According to DD-PBE0 on HSE06 geometries, the fluorine-lithium pair (F_N–Li_Ga) in gallium(III) nitride (charge +1, spin 1/2, about Cs symmetry, nucleus: Ga with 4 N at 1.94 to 1.95 Å, 4.39 Å from the atom with the most spin, mean of 2 alike) has a quadrupole coupling eQVzz/h of ⁶⁹Ga of 2.82 MHz and a net spin on the atom (in its Voronoi cell) of 0.001 electrons.
According to r2SCAN+rVV10, CH4 adsorbate on hydroxylated α-phase Al2O3(0001) with surface densities of 5.1 nm⁻² terminal OH and 5.1 nm⁻² bridging OH (coverage 0.73 × 10¹⁴ cm⁻², molecular state) (remark: not checked against measurements) has an adsorption energy (negative if bound) of -0.16 eV.